rev-vdW-DF2 predicts that the reaction Rh(CH2CHCHCH2)(Cp)* + O* → Rh(CH2CHCHCH2)* + cyclo[CH(O)CHCHCHCH]* on Rh(111) precovered with 10.2 O per nm² (periodic surface cell of 1.57 square nanometres) (remark: the barrier may be too high, as the path starts above the reactants' lowest state; the barrier may be too low, as DFT didn't follow the whole path; DFT didn't follow the whole path) has a TS Rh···C distance (bond cleavage) of 2.36 Å, a length of the forming C-O bond in the transition state of 1.92 Å, a magnitude of the imaginary frequency at the transition state in the rigid-slab approximation of 385 cm⁻¹, a net charge on the adsorbate at the saddle point (Bader partitioning) of -0.04 e and an E_ZPE(TS) − E_ZPE(IS) of -0.06 eV.